Calculated properties

Within r2SCAN+rVV10 with HSE06 band edges, the TiSi2(001) [Fddd]/Pb2ZrTiO6(110) [perovskite (100)] interface (remark: this method failed a lab check: a barrier's change between two metals on one substrate) is found to have an electron barrier of 0.54 eV and a hole barrier of 2.57 eV.